Relaxed structures from a DFT study of these cases:
- interstitial C in RhSi (Pnma)
- a neutral Rh vacancy in RhSi (Pnma)
- C trapped at a vacancy of Rh in RhSi (Pnma)
- a neutral Si vacancy in RhSi (Pnma)
- C trapped at a vacancy of Si in RhSi (Pnma)
- C migration by the interstitial mechanism in RhSi (Pnma)

They can include metastable forms, forms that only their symmetry keeps from distorting, and reference structures, such as a clean host or a free molecule. Many lattices were held, and may come from another functional. Learned potentials proposed many of the starting structures, and made any amorphous part.

A supercell (1 C, 48 Rh and 47 Si atoms), relaxed in r2SCAN:
96
Lattice="0 9.2835 6.3852 0 -9.2835 6.3852 11.102 0 -6.3852" pbc="T T T"
Si 10.088 -0.789 -3.571
Si 10.094 2.32 -3.574
Si 6.571 0.777 -2.829
Rh 8.322 -3.877 -1.898
Rh 8.321 -0.769 -1.905
Rh 8.326 2.334 -1.909
Rh 11.093 -6.95 -1.292
Rh 11.094 -3.883 -1.292
Rh 5.542 -0.772 -1.293
Rh 11.094 -0.776 -1.307
Rh 5.539 2.328 -1.289
Si 3.797 -2.331 -0.372
Si 9.345 -2.319 -0.37
Si 3.792 0.771 -0.352
Si 9.365 0.798 -0.395
Si 9.341 3.868 -0.365
Si 9.365 6.938 -0.394
Si 9.356 -5.416 -0.349
Si 7.309 -3.867 0.364
Si 1.756 -0.784 0.36
Si 7.313 -0.766 0.355
Si 7.302 2.32 0.357
Si 7.302 5.415 0.357
Rh 5.559 -5.415 1.294
Rh 11.101 -5.416 1.333
Rh 5.561 -2.321 1.295
Rh 0.011 0.768 1.287
Rh 5.559 0.781 1.299
Rh 5.517 3.867 1.314
Rh 8.338 -8.52 1.892
Rh 8.337 -5.415 1.898
Rh 2.782 -2.335 1.899
Rh 8.338 -2.311 1.893
Rh 2.781 0.752 1.914
Rh 8.343 0.782 1.891
Rh 8.323 3.867 1.893
Rh 8.342 6.953 1.891
Rh 2.671 3.867 1.987
Si 4.528 -6.962 2.835
Si 4.527 -3.87 2.834
Si 10.093 -3.867 2.811
Si 4.531 -0.778 2.833
Si 10.088 -0.759 2.815
Si 4.496 2.322 2.841
Si 10.082 2.328 2.829
Si 4.495 5.412 2.841
Si 10.081 5.407 2.829
C 0.729 3.869 3.48
Si 1.022 -5.416 3.553
Si 6.56 -5.416 3.55
Si 1.022 -2.333 3.554
Si 6.571 -2.325 3.557
Si 1.016 0.777 3.556
Si 6.572 0.778 3.554
Si 6.566 3.867 3.558
Si 6.572 6.958 3.554
Rh 2.766 -6.957 4.51
Rh 2.765 -3.876 4.51
Rh 8.325 -3.881 4.476
Rh 2.763 -0.782 4.492
Rh 8.321 -0.779 4.48
Rh 2.769 2.297 4.516
Rh 8.322 2.328 4.486
Rh 2.768 5.438 4.517
Rh 2.763 8.517 4.492
Rh 0.042 2.439 4.97
Rh 0.041 5.298 4.971
Rh 5.538 -3.876 5.097
Rh 5.542 -0.776 5.092
Rh 11.094 -0.771 5.079
Rh 5.55 2.326 5.09
Rh 5.551 5.409 5.09
Si 3.792 -2.32 6.033
Si 3.797 0.782 6.013
Si 9.345 0.771 6.015
Si 3.789 3.868 6.012
Si 3.76 -5.416 6.072
Si 1.756 -0.765 6.745
Si 7.312 -0.782 6.741
Si 1.76 2.338 6.728
Si 7.309 2.32 6.75
Si 1.76 5.397 6.728
Si 1.75 -6.97 6.773
Si 1.75 -3.862 6.773
Rh 0.015 0.813 7.641
Rh 0.014 6.922 7.642
Rh 0.011 -2.315 7.672
Rh 5.56 -2.33 7.684
Rh 5.561 0.773 7.68
Rh 0.009 3.868 7.66
Rh 2.781 -2.3 8.299
Rh 2.783 0.786 8.284
Rh 2.785 3.867 8.296
Si 4.532 -0.771 9.218
Si 1.015 -2.324 9.941
Si 1.023 0.784 9.938
